Computed values

Al1 Au2 (P-62m) by optB88-vdW -> average DOS within approximately ±0.2 eV of the Fermi level 0.369 states/eV per atom
Al5 W1 (R32) by DFT (LDA) -> average DOS within approximately ±0.2 eV of the Fermi level 0.258 states/eV per atom
Ni1 Sn1 (P6_3/mmc) by BLYP -> average DOS within approximately ±0.2 eV of the Fermi level 0.598 states/eV per atom, ⟨v_F⟩ 6.349 10⁵ m/s
Au1 Ni1 Pd1 Sn2 (P3m1), under biaxial strain of +0.5% in the (10-10) plane by DFT-PBEsol -> average DOS within approximately ±0.2 eV of the Fermi level 0.407 states/eV per atom, energy relative to the unstrained structure 0.277 meV atom⁻¹, average in-plane stress (tensile positive) 0.600 GPa